rhombohedral ZnGaAsS (space group No. 160), (11-23) face by r2SCAN+rVV10 (remark: may be polar) → surface energy 0.93 J/m²
YOsSi (space group Pnma), (101) surface by r2SCAN → surface energy 1.28 J/m²